{"compound": "FeMoO4", "space_group": "C2", "method": "r²SCAN+U shifted to the HSE06 gap", "refractive index at 589 nm for light polarized at 8° to b": 2.39, "refractive index at 589 nm for light polarized at 12° to a": 2.51, "refractive index at 589 nm for light polarized nearly perpendicular to the ab plane": 3.03}
{"compound": "monoclinic ruthenium diselenide", "space_group": "P2_1/m, monoclinic", "method": "r²SCAN+rVV10 shifted to the HSE06 gap", "static refractive index n(0)": 4.46, "ε_∞": 19.9, "refractive index at a wavelength of 589 nm": 3.95, "optical anisotropy Δn in the long-wavelength limit": 0.699, "birefringence value (Δn) at λ = 589 nm": 1.097, "direct optical absorption onset E_onset at 1 μm⁻¹ [eV]": 0.70}
{"compound": "SrCaH4", "space_group": "Pnma", "method": "r²SCAN + SOC", "r2SCAN-calculated gap including spin-orbit effects [eV]": 3.55}
{"compound": "orthorhombic In3Au2CuY2Ca", "space_group": "Amm2, orthorhombic", "method": "DFT (r2SCAN)", "C11 [GPa]": 98.0, "C12 [GPa]": 62.9, "C13 [GPa]": 62.5, "C22 [GPa]": 137, "C23 [GPa]": 49.5, "C33 [GPa]": 134}
{"compound": "tetragonal Co3MnTi4", "space_group": "P4/mmm, tetragonal", "method": "DFT (r2SCAN)", "small-sphere absorption in water over the 400–700 nm range [μm²/μm³]": 7.7, "small-sphere absorption in water over the 700–1350 nm range [μm²/μm³]": 4.2}
{"compound": "hexagonal CeCsTeS", "space_group": "P-6m2, hexagonal", "method": "hybrid DFT (HSE06)", "calculated band gap [eV]": 2.26}
{"compound": "orthorhombic ordered YGe0.75Si0.25", "space_group": "Pmm2, orthorhombic", "method": "DFT (r2SCAN)", "small-sphere absorption in water over the 400–700 nm range [μm²/μm³]": 12, "small-sphere absorption in water over the 700–1350 nm range [μm²/μm³]": 7.6}
{"compound": "C12H8O3", "space_group": "P-1", "method": "r²SCAN+rVV10 shifted to the HSE06 gap", "refractive index at 589 nm for light polarized at 24° to b": 1.53, "refractive index at 589 nm for light polarized at 28° to a": 2.03, "589 nm refractive index for polarization 48° off the c-axis": 2.28}
{"compound": "Na2PbBr4", "space_group": "Cmmm", "method": "r²SCAN+rVV10", "sodium electric field gradient (V_zz) [×10²¹ V/m²]": 0.133, "η_Q(Na)": 0.18, "modulus of the sodium nuclear quadrupole coupling e²Qq/h [MHz]": 0.334, "max. NQR freq. (Na) [MHz]": 0.168, "lead electric field gradient (V_zz) [×10²¹ V/m²]": 1.74, "η_Q(Pb)": 0.28}
{"compound": "monoclinic MnCs2I4", "space_group": "P2_1/m, monoclinic", "method": "hybrid DFT (HSE06)", "calculated band gap [eV]": 4.41}
{"compound": "BaAgO2", "space_group": "Cmcm", "method": "DFT (r2SCAN)", "imaginary part of the interband dielectric function at 3 eV": 2.6, "imaginary part of the interband dielectric function at 5 eV": 2.9}
{"compound": "triclinic C20H24N8O6S6", "space_group": "P-1, triclinic", "method": "r²SCAN+rVV10", "formation enthalpy [eV atom⁻¹]": -0.22}